{"compound": "amorphous Si₃N₄ film surface with NH₂ and NH site densities of 4.3 and 4.3 nm⁻², respectively", "system": "reaction N-H* + Si3H8 → N-SiH(SiH3)2* + H2, A = 1.16 nm² per cell", "method": "r2SCAN+rVV10", "remark": "its edge-sharing tetrahedra may be unusually reactive; one patch of a glass that a learned potential made; the slab has a lower form", "length of the new Si-N bond in the product [Å]": 1.73, "length of the new H-N bond in the product [Å]": 1.01}